DFT results

Q: What does r2SCAN give for Ti2Nb3Ru (space group P63/mmc)?
A: The average Bader volume per Ti atom is 12.7 Å^3, the average Bader volume per Nb atom is 19.2 Å^3 and the average Bader volume per Ru atom is 23.6 Å^3.

Q: What does r2SCAN+rVV10 give for RbAgBiBr6 (space group C2, No. 5)?
A: The total magnetic moment per atom is 0.00 μB per atom.

Q: What does HSE06 give for KLi2SnF8 (space group P-1, No. 2)?
A: The calculated min. direct gap is 4.33 eV and the calculated Eg (with SOC) is 4.30 eV.

Q: What does r2SCAN give for Sr2Cu3AuGa4 (space group P-4m2)?
A: The density of states at the Fermi energy including spin-orbit interaction is 0.43 per eV per atom.

Q: What does r2SCAN give for monoclinic terbium oxyhydroxide?
A: The bulk elastic modulus is 118 GPa.

Task: estimate the r2SCAN+rVV10 result for Na3Tm2BiTe6 (space group C2/m, No. 12).
Answer: V/N 31.0 Å3/atom

Q: What does r2SCAN give for LaNi4Au8 (space group I4/mmm, No. 139)?
A: The calculated band gap Eg is 0.00 eV.

Task: estimate the r2SCAN result for NaCaRh4Ge4 (space group P4/mmm, No. 123).
Answer: imaginary part of the interband dielectric function at 0.5 eV 29, imaginary part of the interband dielectric function at 0.75 eV 27, imaginary part of the interband dielectric function at 1 eV 17, imaginary part of the interband dielectric function at 1.25 eV 14, imaginary part of the interband dielectric function at 1.5 eV 13 and imaginary part of the interband dielectric function at 2 eV 20

Q: What does r2SCAN shifted to the HSE06 gap give for CsPdGaF6 (space group P312, No. 149)?
A: The refractive index in the long-wavelength limit is 1.47, the high-frequency dielectric constant is 2.15, the index of refraction at 589 nm is 1.48, the birefringence in the long-wavelength limit is 0.031, the Δn at 589 nm is 0.035 and the Abbe number (νd) is 55.

Task: estimate the r2SCAN result for NbMn4In (space group F-43m, No. 216).
Answer: real part of the dielectric function at 633 nm -5.5 and ε2 at 633 nm 31

Q: What does r2SCAN+rVV10 give for InGeSe (space group R-3m)?
A: The magnitude of the Ge quadrupole coupling constant is 4.81 MHz, the position of the highest-frequency peak in the germanium NQR spectrum is 0.801 MHz, the Se-site Vzz is -7.76 ×10²¹ V/m² and the quadrupole asymmetry parameter for selenium is 0.00.

Q: What does r2SCAN give for Ca3Pt4Si4 (space group Immm, No. 71)?
A: The density of states at the Fermi energy including spin-orbit interaction is 0.38 per eV per atom and the E_coh (SOC) is 5.14 eV atom⁻¹.

Q: What does r2SCAN give for LaNiRhB2C (space group I-4m2)?
A: The imaginary part of the interband dielectric function at 3 eV is 10 and the imaginary part of the interband dielectric function at 5 eV is 6.3.

Task: estimate the r2SCAN result for Ti4Rh7Si6 (space group Im-3m).
Answer: bulk elastic modulus 208 GPa

Q: What does r2SCAN+rVV10 give for C7H7AgO3S (space group P21/c, No. 14)?
A: The average net Bader charge per Ag atom is 0.76 e, the average net Bader charge per H atom is 0.05 e, the average net Bader charge per C atom is -0.05 e, the average net Bader charge per O atom is -1.38 e and the average net Bader charge per S atom is 3.34 e.

Q: What does r2SCAN give for Hf2MnFe (space group P4/mmm, No. 123)?
A: The ΔEf is -0.04 eV atom⁻¹.

Task: estimate the r2SCAN result for ScSn2 (space group Cmcm, No. 63).
Answer: calculated Eg (with SOC) 0.00 eV

Task: estimate the r2SCAN+U result for Sr3CaMn2FeO10 (space group I4mm, No. 107).
Answer: average Bader volume per Sr atom 15.5 Å^3, average Bader volume per Ca atom 11.6 Å^3, average Bader volume per Mn atom 6.5 Å^3, average Bader volume per Fe atom 6.5 Å^3 and average Bader volume per O atom 12.2 Å^3

Task: estimate the r2SCAN+U result for CsNiOs2O8 (space group P-1, No. 2).
Answer: ΔEf -1.26 eV atom⁻¹

Q: What does r2SCAN give for TiVPd4 (space group Pmmm, No. 47)?
A: The calculated band gap Eg is 0.00 eV.

Task: estimate the r2SCAN result for YMnCo4 (space group F-43m, No. 216).
Answer: V/N 14.0 Å3/atom

Task: estimate the r2SCAN shifted to the HSE06 gap result for SrSn(AsO4)2 (space group C2/m, No. 12).
Answer: refractive index in the long-wavelength limit 1.73, high-frequency dielectric constant 3.00, index of refraction at 589 nm 1.76, birefringence in the long-wavelength limit 0.060, Δn at 589 nm 0.062 and Abbe number (νd) 48

Q: What does r2SCAN give for Li4SrBr6 (space group Cmcm, No. 63)?
A: The electron m* (∥ a) is 0.46 m0, the electron effective mass along [010] is 0.83 m0 and the conduction-band effective mass along c is 27 m0.

Task: estimate the r2SCAN result for Y2Zr3Rh2 (space group C2/m, No. 12).
Answer: V/N 22.9 Å3/atom

Task: estimate the r2SCAN result for Sr3Gd4O9 (space group R3).
Answer: average net Bader charge per Sr atom 1.58 e, average net Bader charge per Gd atom 2.07 e and average net Bader charge per O atom -1.45 e

Task: estimate the r2SCAN result for Fe2Ni6Ge (space group C2/m, No. 12).
Answer: V/N 11.2 Å3/atom

Task: estimate the r2SCAN result for ordered BaPd2In0.5Ga1.5 (space group P-4m2, No. 115).
Answer: ΔEf -0.69 eV atom⁻¹

Q: What does r2SCAN give for RbBrF6 (space group R-3)?
A: The magnitude of the Br quadrupole coupling constant is 6.35 MHz, the position of the highest-frequency peak in the bromine NQR spectrum is 3.17 MHz, the F-site Vzz is 20.2 ×10²¹ V/m² and the quadrupole asymmetry parameter for fluorine is 0.06.

Task: estimate the HSE06 result for Fr4RuO4 (space group I4/m, No. 87).
Answer: calculated band gap Eg 2.08 eV

Task: estimate the r2SCAN result for NaInP2O7 (space group C2, No. 5).
Answer: calculated min. direct gap 4.95 eV

Q: What does r2SCAN+rVV10 give for GaHTe (space group Cm, No. 8)?
A: The occupied Te 5s band center relative to the valence band maximum is -10.84 eV, the number of 5p electrons per tellurium atom in filled states is 4.2 and the occupied Te 5p band center relative to the valence band maximum is -2.36 eV.

Q: What does r2SCAN give for MgHfRhIn (space group P4mm)?
A: The net magnetization is 0.028 T and the spin polarisation P(EF) is -14 %.